First-principles data

| Compound | Space group | Theory | V/N [Å³ per atom] |
|---|---|---|---|
| OsV2O6 | P21 | r²SCAN | 10.0 |
| Mg4BaSiAs2 | R-3m | r2SCAN+rVV10 | 24.6 |
| K4MnMo3O12 | P1 | r2SCAN+U | 17.7 |
| CrLaC2 | Amm2 | r²SCAN | 14.8 |